Formula, System, Theory, Remark, Polar cation–anion off-centring along the film normal in cation layer 2 [angstrom], Polar cation–anion off-centring along the film normal in cation layer 3 [angstrom], Polar cation–anion off-centring along the film normal in cation layer 4 [angstrom], Polar cation–anion off-centring along the film normal in cation layer 5 [angstrom], Polar cation–anion off-centring along the film normal in cation layer 6 [angstrom], Polar cation–anion off-centring along the film normal in cation layer 7 [angstrom]
"MFM capacitor at V = 0 (film: Pca21 HfO2 (001), both electrodes: Mo (110))", "8 cation planes thick, bcc Mo strained to fit the film, abrupt single-domain model, polarization counted from cubic fluorite, polarized from bottom to top, with one O moved from the film's outermost layer into the electrode at the bottom interface, one per 79 Å², neutral cell, planes counted from the interface that the polarization points away from", r2SCAN+rVV10, not checked against measurements, 0.29, 0.30, 0.31, 0.31, 0.31, 0.32
"MFM capacitor at V = 0 (film: Pca21 Hf0.5Zr0.5O2 (001), both electrodes: TaN (111) with Ta termination)", "8 cation planes thick, ordered alloy, rock-salt TaN strained to fit the film, abrupt single-domain model, polarization counted from cubic fluorite, with 1/2 F added for each outermost cation at its top interface, polarized toward the top interface, planes counted from the interface that the polarization points away from", r2SCAN+rVV10, not checked against measurements; an electrode reconstructed, 0.26, 0.27, 0.28, 0.28, 0.28, 0.27
"MFM capacitor at V = 0 (film: Pca21 Hf0.5Zr0.5O2 (001), both electrodes: Mo (110))", "8 cation planes thick, ordered alloy, bcc Mo strained to fit the film, abrupt single-domain model, polarization counted from cubic fluorite, with Ru in place of the metal of the electrode's first plane at its top interface, polarized away from the top interface, planes counted from the interface that the polarization points away from", r2SCAN+rVV10, not checked against measurements, 0.26, 0.27, 0.27, 0.27, 0.28, 0.27
"MFM capacitor at V = 0 (film: Pca21 Hf0.5Zr0.5O2 (001), both electrodes: Cu (111))", "8 cation planes thick, ordered alloy, fcc Cu strained to fit the film, abrupt single-domain model, polarization counted from cubic fluorite, polarized from bottom to top, with one O moved from the film's outermost layer into the electrode at the bottom interface, one per 79 Å², neutral cell, planes counted from the interface that the polarization points away from", r2SCAN+rVV10, not checked against measurements; the moved atom left the layer that it was put in, 0.31, 0.31, 0.32, 0.32, 0.33, 0.36